r2SCAN+rVV10 predicts that Rb4ZnSb2 (space group R-3m) has a shortest Zn–Sb distance of 2.47 Å and a shortest Rb–Sb distance of 3.65 Å.
r2SCAN meta-GGA gives Mo6AlSi (space group Pm-3) a closest Mo–Mo contact distance of 2.44 Å, a shortest Mo–Si distance of 2.74 Å and a shortest Mo–Al distance of 2.75 Å.
r2SCAN+U gives CeVF6 (space group C2/m) a shortest V–F distance of 1.94 Å and a shortest Ce–F distance of 2.31 Å.
r2SCAN meta-GGA predicts that Mn4AuC2As (space group P-6m2) has a shortest Mn–C distance of 1.97 Å, a shortest Mn–As distance of 2.47 Å and a shortest Mn–Au distance of 2.78 Å.
r2SCAN meta-GGA predicts that La5Cu2Ag (space group I4/mcm) has a closest Cu–Cu contact distance of 2.54 Å, a shortest La–Cu distance of 3.02 Å and a shortest La–Ag distance of 3.29 Å.
r2SCAN meta-GGA gives Mg2NbIr (space group F-43m) a shortest Mg–Ir distance of 2.77 Å and a shortest Mg–Nb distance of 2.77 Å.
r2SCAN meta-GGA gives Li4SrIn8 (space group I4/mmm) a shortest Li–In distance of 2.91 Å and a shortest Sr–In distance of 3.42 Å.
r2SCAN meta-GGA predicts that PrMn6Sn6 (space group Immm) has a shortest Mn–Sn distance of 2.78 Å, a closest Sn–Sn contact distance of 2.88 Å and a shortest Pr–Sn distance of 3.10 Å.
r2SCAN+rVV10 predicts that Cs2CaCdAs2 (space group P-4m2) has a shortest Ca–As distance of 2.88 Å, a shortest Cd–As distance of 2.88 Å and a shortest Cs–As distance of 3.73 Å.
r2SCAN meta-GGA gives YZr2Ir3 (space group P4/mmm) a shortest Zr–Ir distance of 2.76 Å and a shortest Y–Ir distance of 3.08 Å.
r2SCAN meta-GGA predicts that La5Zn2Ge (space group I4/mcm) has a closest Zn–Zn contact distance of 2.58 Å, a shortest La–Zn distance of 3.15 Å and a shortest La–Ge distance of 3.27 Å.
r2SCAN+rVV10 gives Cs2Gd2SeS3 (space group P3m1) a shortest Gd–S distance of 2.80 Å, a shortest Gd–Se distance of 2.89 Å and a shortest Cs–S distance of 3.47 Å.
r2SCAN meta-GGA gives Y2Fe3Si5 (space group Ibam) a shortest Fe–Si distance of 2.30 Å and a shortest Y–Si distance of 2.87 Å.
r2SCAN meta-GGA gives Ta4V2Au3C3 (space group C2/c) a shortest V–C distance of 2.05 Å, a shortest Ta–C distance of 2.15 Å and a shortest Ta–Au distance of 2.85 Å.
r2SCAN+rVV10 predicts that Tl2SnGeBr6 (space group P21/c) has a shortest Ge–Br distance of 2.78 Å, a shortest Sn–Br distance of 2.93 Å and a shortest Tl–Br distance of 3.29 Å.
r2SCAN meta-GGA gives NiPd2Zn3 (space group P4/mmm) a shortest Ni–Zn distance of 2.49 Å and a shortest Pd–Zn distance of 2.63 Å.
r2SCAN meta-GGA predicts that K4YPu3O12 (space group I4/mmm) has a shortest Pu–O distance of 1.99 Å, a shortest Y–O distance of 2.25 Å and a shortest K–O distance of 3.01 Å.
r2SCAN+rVV10 predicts that C18H14N4 (space group P-1) has a shortest C–H distance of 1.08 Å, a shortest C–N distance of 1.16 Å and a closest C–C contact distance of 1.38 Å.
r2SCAN meta-GGA gives K6HfF12 (space group R-3) a shortest Hf–F distance of 2.01 Å, a closest F–F contact distance of 2.37 Å and a shortest K–F distance of 2.57 Å.
r2SCAN+rVV10 predicts that Tl2ReCl6 (space group Fm-3m) has a shortest Re–Cl distance of 2.36 Å and a shortest Tl–Cl distance of 3.44 Å.
r2SCAN meta-GGA gives Mn2CoIr (space group I-4m2) a shortest Mn–Co distance of 2.62 Å, a shortest Mn–Ir distance of 2.62 Å and a closest Mn–Mn contact distance of 2.62 Å.
r2SCAN+rVV10 gives LaSbO3 (space group P21/m) a shortest Sb–O distance of 1.97 Å and a shortest La–O distance of 2.47 Å.
r2SCAN meta-GGA predicts that NaMgIrH4 (space group P21/m) has a shortest Ir–H distance of 1.64 Å, a shortest Mg–H distance of 2.06 Å and a shortest Na–H distance of 2.27 Å.
r2SCAN meta-GGA gives ScCoCuSi2 (space group I-4m2) a shortest Co–Si distance of 2.30 Å, a shortest Cu–Si distance of 2.30 Å and a shortest Sc–Si distance of 2.91 Å.